Calculated properties

PET-OMAD-S (machine-learned potential) gives cubic ruthenium palladium phosphide (RuPdP) (space group F-43m) a bulk modulus of 223 GPa.
GGA-PBEsol predicts that cubic zirconium gallium silicide (Zr6GaSi) (space group Pm-3) has a bulk modulus of 114 GPa.
PET-OMat-S+D3(BJ) (machine-learned potential) gives Bi2S2Se (space group R-3m) a bulk modulus of 37 GPa.
PET-OMAD-S (machine-learned potential) gives La4AlPt3Ge4 (space group C2) a bulk modulus of 93 GPa.
SevenNet-0 (machine-learned potential) gives hexagonal intermetallic TaZr2 (space group P6/mmm) a bulk modulus of 112 GPa.
GGA-PBEsol predicts that MgZn7S5Se3 (space group P3m1) has a bulk modulus of 70 GPa.
PET-OMat-S (machine-learned potential) predicts that W3B2 (space group P4/mbm) has a bulk modulus of 320 GPa.
PET-OMat-S (machine-learned potential) predicts that trigonal Hf2CN4 (space group P-3m1) has a bulk modulus of 168 GPa.
SevenNet-0+D3(BJ) (machine-learned potential) predicts that triclinic Mo2O2Br7Cl (space group P1) has a bulk modulus of 31 GPa.
PET-OMat-S (machine-learned potential) predicts that SrCa2Si (space group P4/mmm) has a bulk modulus of 23 GPa.
GGA-PBEsol predicts that tetragonal Ca2HgNAs (space group P4/mmm) has a bulk modulus of 71 GPa.
PET-MAD-S 1.6 (machine-learned potential) predicts that Nb7Mo (space group I4/mmm) has a bulk modulus of 115 GPa.
GGA-PBEsol predicts that ScIn3AlN5 (space group R3m) has a bulk modulus of 147 GPa.
GGA-PBEsol predicts that monoclinic ordered MgAs0.5P1.5 (space group C2) has a bulk modulus of 45 GPa.
PET-OMAD-S (machine-learned potential) predicts that cubic intermetallic Pd3PtAl8 (space group Pm-3m) has a bulk modulus of 124 GPa.
HISS+SOC predicts that rhombohedral sodium lithium tin chloride (NaLiSn2Cl6) (space group R3) has a bulk modulus of 9 GPa.
GGA-PBEsol gives tetragonal intermetallic NiAu2Zn3 (space group P4/mmm) a bulk modulus of 151 GPa.
SevenNet-0 (machine-learned potential) gives hexagonal intermetallic AgCuAl (space group P-6m2) a bulk modulus of 111 GPa.
GGA-PBEsol predicts that CuAgCdSnS4 (space group I-4) has a bulk modulus of 68 GPa.
GGA-PBEsol predicts that tetragonal intermetallic BaCaMg (space group I4mm) has a bulk modulus of 17 GPa.
HSE predicts that Mg2PtAg (space group Cmmm) has a bulk modulus of 95 GPa.
GGA-PBEsol predicts that tetragonal intermetallic Pt2PdSn (space group P4/mmm) has a bulk modulus of 214 GPa.
SevenNet-l3i5 (machine-learned potential) gives monoclinic sodium lanthanum bismuth sulfide (Na2LaBiS4) (space group P2/m) a bulk modulus of 38 GPa.
SevenNet-l3i5 (machine-learned potential) predicts that orthorhombic scandium gallium oxide (Sc3GaO) (space group Pmmm) has a bulk modulus of 86 GPa.
GGA-PBEsol predicts that B1 LaSb has a bulk modulus of 58 GPa. Experiment gives it a bulk modulus of 71.5 GPa.
HSE predicts that V2WIn (space group P4/mmm) has a bulk modulus of 159 GPa.
GGA-PBEsol predicts that tetragonal Cs2N3I (space group P4/mbm) has a bulk modulus of 15 GPa.
GGA-PBEsol gives tetragonal intermetallic BaPdInZn2 (space group I4mm) a bulk modulus of 59 GPa.
SG4 gives tetragonal tantalum nickel silicide (TaNi2Si2) (space group I4/mmm) a bulk modulus of 219 GPa.
PET-OMat-S (machine-learned potential) predicts that CaSn5Te6 (space group C2/m) has a bulk modulus of 41 GPa.
GGA-PBEsol predicts that orthorhombic intermetallic Mg2CdIr9 (space group Imm2) has a bulk modulus of 277 GPa.
GGA-PBEsol predicts that trigonal beryllium cadmium zinc sulfide (Be4CdZn3S8) (space group P3m1) has a bulk modulus of 82 GPa.